1. Hf4GaC2Se in P-6m2, No. 187: r²SCAN CIE 1976 lightness 74, a* value 1, b* 6, CIELAB chroma 6
2. Zr8O3N2 in C2/m, No. 12: r²SCAN CIE 1976 lightness 74, a* value 0.00, b* 2, CIELAB chroma 2
3. Cu2Au3Ge in P4/mmm: r²SCAN CIE 1976 lightness 87, a* value 0.00, b* 7, CIELAB chroma 7
4. Mg6Ga2N in Fm-3m, No. 225: r²SCAN CIE 1976 lightness 78, a* value -3, b* -5, CIELAB chroma 6
5. Y2NiPd3Ge4 in P-4m2, No. 115: r²SCAN CIE 1976 lightness 75, a* value 5, b* 6, CIELAB chroma 8
6. Cu6ZnGe in P-6m2, No. 187: r²SCAN CIE 1976 lightness 85, a* value 7, b* 5, CIELAB chroma 9
7. LaPt5Ga2 in Immm, No. 71: r²SCAN CIE 1976 lightness 81, a* value -1, b* 1, CIELAB chroma 1
8. Y3SbSe2 in P-3m1: r2SCAN+rVV10 CIE 1976 lightness 57, a* value -1, b* 0.00, CIELAB chroma 1
9. La4Os6O19 in I23, No. 197: r²SCAN CIE 1976 lightness 49, a* value 2, b* -13, CIELAB chroma 13
10. Ag2Au3Zn3 in Immm, No. 71: r²SCAN CIE 1976 lightness 89, a* value 1, b* 6, CIELAB chroma 6
11. Zr6CoGe2 in P-62m, No. 189: r²SCAN CIE 1976 lightness 78, a* value -2, b* 3, CIELAB chroma 4
12. Pd5PtAs in P4/mmm, No. 123: r²SCAN CIE 1976 lightness 81, a* value 2, b* 3, CIELAB chroma 3
13. NbCoAl5 in P4/mmm, No. 123: r²SCAN CIE 1976 lightness 74, a* value 1, b* 4, CIELAB chroma 4
14. LaZn2Ga5 in Immm: r²SCAN CIE 1976 lightness 88, a* value 0.00, b* 2, CIELAB chroma 2
15. Pd3PtSi4 in Pm, No. 6: r²SCAN CIE 1976 lightness 73, a* value 0.00, b* -4, CIELAB chroma 4
16. CuSi in Immm, No. 71: r²SCAN CIE 1976 lightness 80, a* value -1, b* 1, CIELAB chroma 1
17. Ta2IrPd6 in C2/m, No. 12: r²SCAN CIE 1976 lightness 79, a* value 1, b* 0.00, CIELAB chroma 1
18. Y2IrPtGa4 in Amm2: r²SCAN CIE 1976 lightness 78, a* value 0.00, b* 8, CIELAB chroma 8
19. Zr4InAsN2 in P-6m2: r²SCAN CIE 1976 lightness 77, a* value 3, b* 0.00, CIELAB chroma 3
20. Pt2InSb in P-6m2, No. 187: r²SCAN CIE 1976 lightness 79, a* value 2, b* 1, CIELAB chroma 2
21. Ba2Pd7 in R-3m, No. 166: r²SCAN CIE 1976 lightness 77, a* value -3, b* 2, CIELAB chroma 3
22. Zr3Ru2 in P4/mmm, No. 123: r²SCAN CIE 1976 lightness 78, a* value 1, b* 2, CIELAB chroma 3
23. Zr3TiAl8 in R3m, No. 160: r²SCAN CIE 1976 lightness 80, a* value -1, b* 2, CIELAB chroma 2
24. Mg8PtGa2 in C2/m: r²SCAN CIE 1976 lightness 88, a* value -1, b* -1, CIELAB chroma 1
25. Y4InAlO in Cmcm, No. 63: r²SCAN CIE 1976 lightness 74, a* value 5, b* 2, CIELAB chroma 6
26. La2Ag4Ga3Sn in P-4m2, No. 115: r²SCAN CIE 1976 lightness 79, a* value 1, b* 7, CIELAB chroma 7
27. La5GeBi4 in I4/m, No. 87: r2SCAN+rVV10 CIE 1976 lightness 64, a* value 3, b* -5, CIELAB chroma 6
28. BaVN3 in P21/m, No. 11: r²SCAN CIE 1976 lightness 64, a* value 6, b* -5, CIELAB chroma 8
29. Ba2Pd4Sb3P in P-4m2, No. 115: r²SCAN CIE 1976 lightness 72, a* value 7, b* 27, CIELAB chroma 28
30. Hf3AlN in Cmcm, No. 63: r²SCAN CIE 1976 lightness 75, a* value 0.00, b* 3, CIELAB chroma 3
31. La2PdSn in Amm2: r²SCAN CIE 1976 lightness 74, a* value 2, b* 5, CIELAB chroma 5
32. RbHgTe in Imm2: r2SCAN+rVV10 CIE 1976 lightness 60, a* value 3, b* 1, CIELAB chroma 4